potassium tetrachloroaurate (KAuCl4) (space group P21/c), v_Au⁰ (site 2 of 2), 24-atom host supercell | r2SCAN+D3(BJ) | net spin moment of the cell: 1 μB | largest spin moment on one atom: 0.394 μB
Pt3Al (space group I4/mcm), Mn substituting for Al, 1 in 8 | PET-OMat-S (machine-learned potential) | substitution energy: 1.62 eV
Al6Ir5 (space group C2/m) | DFT-PBEsol | density of states within about 0.4 eV of the Fermi level: 0.257 states/eV per atom
RhTi3 (space group Cmcm), (001) face, film thickness 13.1 Å | rev-vdW-DF2 (remark: doubtful: it includes the strain energy of another functional's geometry) | surface energy: 2.24 J/m²
AsIr2S2Sb (space group P21) | PBE0 | calculated band gap: 2.80 eV
N2V3 (space group R-3c) | HISS | density of states within about 0.4 eV of the Fermi level: 0.444 states/eV per atom
InGaTe3 (space group C2) | HISS+SOC | calculated smallest direct gap: 1.275 eV
Cr2Rh3 (space group I4/mmm) | DFT-r2SCAN (remark: doubtful: a missing or small moment may come from starting with too little spin, or none) | energy of formation: 0.04 eV per atom
Bi4SbSc5 (space group Immm), v_Sc⁰ (site 2 of 3), 30-atom host supercell | DFT-r2SCAN | density of states within about 0.4 eV of the Fermi level: 0.314 states/eV per atom
H3OBr (space group R3m), sheet, 1 layer | r2SCAN+rVV10 (remark: doubtful) | electron affinity: 2.09 eV
stannite Cu2GeHgS4, As_Hg, on 1 of 4 sublattice sites | r2SCAN+rVV10 (remark: doubtful) | net spin moment of the cell: 0.185 μB | largest spin moment on one atom: 0.064 μB
In3PtY4 (space group P4/mmm), (110) face, film thickness 12.5 Å | DFT-r2SCAN | density of states within about 0.2 eV of the Fermi level: 0.633 states/eV per atom
GaGe3Te4Y8 (space group R-3m), Te_Y⁰ (next to 3 Ge and 3 Te), vs. pure elements, 32 atoms/cell | DFT-r2SCAN | defect formation energy: 2.84 eV
Al2NiSr (space group Cmcm) | HLE17 | density of states within about 0.2 eV of the Fermi level: 0.448 states/eV per atom
BaBiHMg (space group P4/nmm), (100) face, film thickness 4.7 Å | DFT-HSE06 | electron affinity: 1.74 eV
γ-nickel orthosilicate, C_Ni, on 1 of 16 sublattice sites | DFT-r2SCAN | lattice constant a: 8.069 Å | mean distance from the doped site to its 6 nearest neighbours: 2.127 Å | change in volume per atom: 0.984 %